DFT results

With r2SCAN, we obtain for Ca2OSe (#129) a magnetization M of 0.00 μB/atom.

With r2SCAN+rVV10, we obtain for BaHfSeS2 (#19) a magnetization M of 0.00 μB/atom.

With r2SCAN, we obtain for TiMn7Ni8Sb8 (#216) a magnetization M of 1.21 μB/atom.

Calculations on wurtzite MgSe (P63mc) with r2SCAN+rVV10 yield a magnetization M of 0.00 μB/atom.